Q: What does r2SCAN give for the (010) surface of WMn8Ni9Al18 [C2/m]?
A: The work function is 4.58 eV.

Task: estimate the r2SCAN result for the (0001) trigonal Ta6CN2 surface [No. 162].
Answer: work function 4.80 eV